Simulation summary

According to rev-vdW-DF2//r2SCAN+rVV10, tBuNHNH2 adsorbed on α-cristobalite SiO2(101) with 4.9 single silanols per nm² (coverage 0.61 per nm², intact) (remark: the same calculation in r2SCAN+rVV10 missed its lab check) has an adsorption energy (negative if bound) of -0.99 eV.